Compound	Space group	System	Theory	Calculated bandgap [eV]
CaV2O2F8	C2/m, No. 12	1 GPa	r2SCANh	4.43
Zr3PtNiAgAl3	P-6, No. 174	-	MS2	0.00